| Formula | Case | Functional | Remark | Result |
|---|---|---|---|---|
| bilayer of boron phosphide on MoSSe (S-Mo-Se from the bottom) midway between AbA Bc and AbA Ca stacking | site letters run upward, cations lowercase and anions uppercase, layers constrained to equal in-plane lattice constants | LDA | not checked against measurements | ΔE relative to AbA Bc stacking 34.10 meV per unit cell; van der Waals gap (distance between facing atomic planes) 3.472 Å; electrostatic potential jump from the vacuum below to the vacuum above 866.8 mV |
| bilayer of boron phosphide on WSSe (S-W-Se from the bottom) in AbA Ab stacking | site letters run upward, cations lowercase and anions uppercase, layers constrained to equal in-plane lattice constants | rev-vdW-DF2 | not checked against measurements; sensitive to the choice of valence shells | ΔE relative to AbA Bc stacking 48.67 meV per unit cell; van der Waals gap (distance between facing atomic planes) 3.706 Å |